Computed values

r²SCAN+rVV10 predicts that a (001)-oriented surface of cadmium formate dihydrate (C2H6CdO6) [#14] (top layer HO, then half a plane of H, H and CO, from the bulk band edges) has an electron affinity of 2.0 eV.

r2SCAN gives a Sr2SiO3Cl2(101) slab [#87] (top layer Sr, then OCl, from the bulk band edges) an electron affinity of 0.2 eV.

r²SCAN+U gives a Sn3MnBa4O12(211) slab [#229] (top layer half a plane of O, then Ba2Sn2O2, from the bulk band edges) an electron affinity of 4.7 eV.

r²SCAN+rVV10 predicts that a (101)-oriented surface of gallium dibromide (GaBr2) [#52] (top layer Ga, then Br, from the bulk band edges) has an electron affinity of 3.3 eV.

HSE06 predicts that a CuBiO2(010) slab [#12] (top layer CuBiO2, then CuBiO2, from the bulk band edges) has an electron affinity of 3.3 eV.

HSE06 predicts that a GdCsSiS4(011) slab [#19] (top layer half a plane of S, then half a plane of Gd, S, Si, half a plane of S and S, from the bulk band edges) has an electron affinity of 2.5 eV.

HSE06 predicts that the (001) surface of Ba4Mg(CN2)4F2 [P21/c] (ending in N (out of BaN2) over C, BaN and MgF2, from the bulk band edges) has an electron affinity of 0.6 eV.

HSE06 gives a C12H12CdI2N6(001) slab [#2] (top layer I, then Cd, from the bulk band edges) an electron affinity of 4.7 eV.

r2SCAN gives an AlHg2AgS4(101) slab [#121] (top layer half a plane of Ag, then S, from the bulk band edges) an electron affinity of 5.2 eV.

r2SCAN gives a HfPtSr2O6(001) slab [#14] (top layer 2 O, then PtHf, from the bulk band edges) an electron affinity of 3.2 eV.

r²SCAN+rVV10 predicts that a (100)-oriented surface of lead fluoroberyllate (PbBeF4) [#62] (top layer Pb, then F, from the bulk band edges) has an electron affinity of 0.7 eV.

r²SCAN+rVV10 predicts that a ZnCaSrAs2(100) slab [#36] (top layer ZnCaSrAs2, then ZnCaSrAs2, from the bulk band edges) has an electron affinity of 2.9 eV.